Simulation summary

Q: What does HSE06 give for the (100) In₃Al₂AsSb₄ surface (C2, No. 5) (5.0 Å slab)?
A: The average distance from each atom to its closest neighbor is 2.690 angstrom, the vertical distance between the film's topmost and bottommost nuclei is 5.530 angstrom and the shortest nearest-neighbor distance is 2.471 angstrom.